First-principles data

low-density amorphous InGaZnO₄ (5.53 g/cm³), O atom (bonded to 1 In, 1 Ga and 1 Zn; to 2 In, 1 Ga and 1 Zn without the defect; 2.95 Å from the defect) at an O vacancy (charge +2; the missing O was bonded to 1 In and 2 Ga; nearest metals In at 2.3 Å, Ga at 2.5 Å, Zn at 2.9 Å, Ga at 3.1 Å and Ga at 3.5 Å) / HSE06 on r2SCAN geometries (remark: such values missed their lab check; a learned potential made the glass) / ¹⁷O quadrupolar coupling constant C_Q 4.21 MHz